Computed values

With DD-PBE0 on HSE06 geometries, we obtain for Hf-site Pb in monoclinic HfO2 in P21/c (charge +1, spin 1/2, about C1 symmetry, nucleus: Hf with 7 O at 2.04 to 2.22 Å, 2.17 Å from the atom with the most spin) (remark: the isotropic part lacks core polarization) a ¹⁷⁷Hf Fermi contact hyperfine interaction of -15.7 MHz and a ¹⁷⁷Hf anisotropic hyperfine parameter b (A∥ = a + 2b) of -0.66 MHz.